Computed values

r²SCAN gives La₃Pd₂Al₄ (#12) an aluminum 3p occupation number per atom of 2.1 and a barycentre of the filled part of the Al 3p band referenced to the Fermi energy of -1.96 eV.
r²SCAN gives TaNbGa2 (Pmc21) a tantalum 5d occupation number per atom of 4.0, a barycentre of the filled part of the Ta 5d band referenced to the Fermi energy of -2.39 eV, a niobium 4d occupation number per atom of 4.3, a barycentre of the filled part of the Nb 4d band referenced to the Fermi energy of -2.34 eV, a gallium 4s occupation number per atom of 1.0 and a barycentre of the filled part of the Ga 4s band referenced to the Fermi energy of -7.68 eV.